Compound	Space group	Case	Theory	Surface V_O formation energy [eV]
ScMnSm<sub>2</sub>O<sub>6</sub>	P-1, No. 2	element: O	r2SCAN+U	3.27
In<sub>2</sub>Ni<sub>2</sub>O<sub>7</sub>	Fd-3m, No. 227	element: O	r2SCAN	-0.24
Fe<sub>2</sub>YO<sub>5</sub>	Pmmn, No. 59	-	r2SCAN+U	0.30
VTaO<sub>5</sub>	P4/n, No. 85	element: O	r2SCAN+U	3.26
ThPa3NbV4Si3O28	P1	element: O	r2SCAN	3.32
V<sub>2</sub>O<sub>5</sub>	Imm2, No. 44	element: O	r2SCAN+U	1.92
HfNiLi<sub>4</sub>O<sub>6</sub>	C2, No. 5	element: O	r2SCAN	0.70
V<sub>2</sub>PbO<sub>7</sub>	R-3c, No. 167	element: O, face: (1 1 0)	r2SCAN+U	-0.41